Simulation summary

Within DFT-HSE06, an osmium-on-hafnium substitution (Os(Hf)) in monoclinic hafnium dioxide (charge +1, spin 3/2, about C1 symmetry, nucleus: O with 1 Os at 1.94 Å and 2 Hf at 2.11 Å, 1.94 Å from the atom with the most spin) is found to have a smallest-magnitude principal value of the ¹⁷O hyperfine tensor of -2.42 MHz, a ¹⁷O A-tensor eigenvalue of intermediate magnitude of 3.79 MHz, a principal component of A(¹⁷O) with the largest absolute value of -11.8 MHz and a core-polarization contribution to the ¹⁷O isotropic hyperfine coupling constant of 3.94 MHz.